Simulation summary

At the r2SCAN level, K migration by the vacancy mechanism in Ni2Si (space group Pnma) (on Ni's site, paired with a vacancy of Ni, axes b < a < c) (remark: in the lowest pair an atom of Si has filled the Ni vacancy and left its own site empty) shows a Q$_{Bader}$(K), lowest-energy state of 0.57 e, a magnetic moment of the potassium atom in the minimum-energy configuration of 0 μB, a relaxation volume in the lowest-energy state of 11.9 Å3, a closest K-Ni contact in the lowest-energy structure of 2.50 angstrom and a closest K-Si contact in the lowest-energy structure of 2.97 angstrom. According to r2SCAN, K migration by the vacancy mechanism in Ni3Si (space group Pm-3m) (on Ni's site, paired with a vacancy of Ni) has a q$_{Bader}$(K) at the transition state of 0.46 e, a local magnetic moment on K in the transition state of 0 μB, a saddle-point relaxation volume of 14.8 Å3, a shortest K-Ni interatomic distance at the saddle point of 2.47 angstrom and a shortest K-Si interatomic distance at the saddle point of 2.72 angstrom.